Simulation summary

Calculations on Mg5MnSb4 (#156) with r²SCAN+SOC yield a MAE density of 0.053 MJ/m³ and a magnetocrystalline energy of 0.085 meV per magnetic atom.
With HSE06, we obtain for HgPdF5 (C2/c) a largest magnitude of the magnetisation integrated over one Pd-centred atomic sphere of 0.59 μ_B.
With r2SCAN, we obtain for Ca2Pt4AgGa3 (P-4m2) a dNN(Pt–Ga) of 2.43 Å, a dNN(Pt–Ag) of 2.68 Å and a dNN(Ca–Pt) of 3.09 Å.
Calculations on V2Au (#12) with r2SCAN yield a ρλ figure of merit along the worst transport axis of 23.1 ×10⁻¹⁶ Ω m².
Calculations on Ba2Cu3AlGe4 (P-4m2) with r2SCAN yield a dNN(Cu–Ge) of 2.53 Å, a dNN(Al–Ge) of 2.61 Å and a dNN(Ba–Ge) of 3.34 Å.
Calculations on C10H19NO6 (#1) with r²SCAN+rVV10 yield a B/G ratio of 2.09, a compressional wave velocity of 4.45 km s⁻¹, a shear sound velocity of 2.40 km s⁻¹, an average speed of sound of 2.68 km s⁻¹, a θ_Debye of 409 K and a κph,min of 1.3 W m-1 K-1.
With r²SCAN+rVV10 shifted to the HSE06 gap, we obtain for PF5 (#194) an optical absorption edge at 1 μm⁻¹ (direct transitions only) of 10.94 eV, a calculated excess of the optical onset over the energy gap of 0.83 eV, an optical absorption edge at 10 μm⁻¹ (direct transitions only) of 11.34 eV, a direct optical absorption coefficient α at λ = 589 nm of 0.00 per μm and a limiting efficiency of a 0.5-micrometre-thick solar cell based on the direct absorption spectrum of 0.0 %.
With r2SCAN, we obtain for SrTcO3 (#62) a mean atoms-in-molecules (AIM) charge on Sr of 1.63 e, a mean atoms-in-molecules (AIM) charge on Tc of 2.10 e and a mean atoms-in-molecules (AIM) charge on O of -1.24 e.
With r2SCAN, we obtain for GdAgS2 (#92) a me* (∥ ab) of 16 m_e and a c-axis electron effective mass of 8.9 m_e.
Calculations on Ni2GaP (#14) with r2SCAN yield a reflectance (λ = 450 nm) of 47 %, a reflectance (λ = 550 nm) of 53 %, a reflectance (λ = 633 nm) of 54 % and a reflectance (λ = 650 nm) of 54 %.
With r²SCAN+U, we obtain for Ca3LaCr2Ti2O12 (#1) a modulus of elasticity in shear of 107 GPa, a Young's modulus of 269 GPa, a transverse contraction ratio of 0.26, a volumetric mass density of 4.83 g/cm³, an incompressibility K of 190 GPa and an A^U of 0.03.
With r²SCAN shifted to the HSE06 gap, we obtain for Ba2Sb2O5 (#62) an optical absorption edge at 1 μm⁻¹ (direct transitions only) of 3.56 eV, a calculated excess of the optical onset over the energy gap of 0.18 eV, an optical absorption edge at 10 μm⁻¹ (direct transitions only) of 3.63 eV, a direct optical absorption coefficient α at λ = 589 nm of 0.00 per μm and a limiting efficiency of a 0.5-micrometre-thick solar cell based on the direct absorption spectrum of 1.1 %.
Calculations on Y3Ir4P4 (#71) with r2SCAN yield a mean atoms-in-molecules (AIM) charge on Y of 1.82 e, a mean atoms-in-molecules (AIM) charge on Ir of -0.87 e and a mean atoms-in-molecules (AIM) charge on P of -0.49 e.
Calculations on AlSbO4 (#109) with r²SCAN+SOC yield a spin splitting of the valence band of 0.00 meV, a conduction-electron spin splitting of 0.00 meV and a CB spin-splitting coefficient α of 0.06 eV Å.
With r²SCAN+rVV10, we obtain for CaPaUS6 (#163) a Bader volume averaged over Ca sites of 14.5 Å³, a Bader volume averaged over Pa sites of 18.7 Å³, a Bader volume averaged over U sites of 18.3 Å³ and a Bader volume averaged over S sites of 31.4 Å³.
Calculations on Li6OsN4 (#137) with r2SCAN yield a cohesive energy including spin-orbit coupling of 3.82 eV per atom.